{"compound": "RhSbS4", "space_group": "C2/m", "method": "r2SCAN+rVV10", "hole density of states mass [m_e]": 4.2, "effective density of valence states at 300 K [per cm³]": 2.2e+20, "distance to the next valence band [eV]": 0.23}
{"compound": "AgH3F6", "space_group": "P-1", "method": "r2SCAN+rVV10", "hole density of states mass [m_e]": 5.8, "effective density of valence states at 300 K [per cm³]": 3.5e+20, "distance to the next valence band [eV]": 0.30}
{"compound": "epsilon-MoO3", "method": "r2SCAN+rVV10", "hole density of states mass [m_e]": 5.6, "effective density of valence states at 300 K [per cm³]": 3.3e+20, "distance to the next valence band [eV]": 0.00}
{"compound": "C22H24N6O12Zn2", "space_group": "P-1", "method": "r2SCAN+rVV10", "hole density of states mass [m_e]": 13, "effective density of valence states at 300 K [per cm³]": 1.2e+21, "distance to the next valence band [eV]": 0.07}
{"compound": "ordered BiTe0.5S2.5", "space_group": "Cmcm", "method": "r2SCAN+rVV10", "hole density of states mass [m_e]": 1.8, "effective density of valence states at 300 K [per cm³]": 6.2e+19, "distance to the next valence band [eV]": 0.00}
{"compound": "BiTiAsO5", "space_group": "P-1", "method": "r2SCAN+rVV10", "hole density of states mass [m_e]": 3.4, "effective density of valence states at 300 K [per cm³]": 1.6e+20, "distance to the next valence band [eV]": 0.64}
{"compound": "Mn(C4H4N2)2(SeCN)2", "space_group": "C2/m", "method": "r2SCAN+rVV10", "hole density of states mass [m_e]": 9.8, "effective density of valence states at 300 K [per cm³]": 7.7e+20, "distance to the next valence band of its spin [eV]": 0.15}
{"compound": "Mg(BF4)2", "space_group": "C2/m", "method": "r2SCAN+rVV10", "hole density of states mass [m_e]": 14, "effective density of valence states at 300 K [per cm³]": 1.4e+21, "distance to the next valence band [eV]": 0.03}
{"compound": "FePdCl5", "space_group": "C2/c", "method": "r2SCAN+U+rVV10", "hole density of states mass [m_e]": 4.3, "effective density of valence states at 300 K [per cm³]": 2.2e+20, "distance to the next valence band of its spin [eV]": 0.02}
{"compound": "C18H10Cd2N4O12", "space_group": "C2/m", "method": "r2SCAN+rVV10", "hole density of states mass [m_e]": 7.9, "effective density of valence states at 300 K [per cm³]": 5.5e+20, "distance to the next valence band [eV]": 0.04}
{"compound": "ScPSe2S2", "space_group": "P-1", "method": "r2SCAN+rVV10", "hole density of states mass [m_e]": 4.4, "effective density of valence states at 300 K [per cm³]": 2.3e+20, "distance to the next valence band [eV]": 0.00}
{"compound": "AlSbO3", "space_group": "P212121", "method": "r2SCAN+rVV10", "hole density of states mass [m_e]": 10, "effective density of valence states at 300 K [per cm³]": 8.1e+20, "distance to the next valence band [eV]": 0.00}
{"compound": "Tl2CoBr2F2", "space_group": "C2/m", "method": "r2SCAN+U+rVV10", "hole density of states mass [m_e]": 1.8, "effective density of valence states at 300 K [per cm³]": 5.9e+19, "distance to the next valence band of its spin [eV]": 0.10}
{"compound": "CdSb2Se4", "space_group": "C2/m", "method": "r2SCAN+rVV10", "hole density of states mass [m_e]": 1.0, "effective density of valence states at 300 K [per cm³]": 2.5e+19, "distance to the next valence band [eV]": 0.27}
{"compound": "YAlSe3", "space_group": "Cmc21", "method": "r2SCAN+rVV10", "hole density of states mass [m_e]": 1.9, "effective density of valence states at 300 K [per cm³]": 6.8e+19, "distance to the next valence band [eV]": 0.00}
{"compound": "β-V2O5", "space_group": "P21/m", "method": "r2SCAN+rVV10", "hole density of states mass [m_e]": 5.2, "effective density of valence states at 300 K [per cm³]": 2.9e+20, "distance to the next valence band [eV]": 0.00}